Calculated properties

phosphorus trifluoride (I-43d), element: P
functional: BSE on r²SCAN
depth of the P K edge's first peak under the conduction band by the Bethe-Salpeter equation: 6.9 eV
linear dichroism of the P K edge: 0.00 Mb

(BF₃)(PF₃) (P2₁3), element: P
functional: BSE on r²SCAN
depth of the P K edge's first peak under the conduction band by the Bethe-Salpeter equation: 7.2 eV
linear dichroism of the P K edge: 0.00 Mb

SiPF₇ (P2₁3), element: P
functional: BSE on r²SCAN
depth of the P K edge's first peak under the conduction band by the Bethe-Salpeter equation: 7.2 eV
linear dichroism of the P K edge: 0.00 Mb